Computed values

Compound  Case  Functional  Remark  Change in ideal work of separation per segregant atom, Rice-Wang thermodynamic model, segregant at its most favourable site on either fracture surface (negative if embrittling) [eV]
Cu in the Mo Σ17 (530)[001] symmetric tilt GB (bcc)  Γ = 1/0.87 atoms/nm²  PBEsol  only its sign in r2SCAN was checked against measurements  -0.82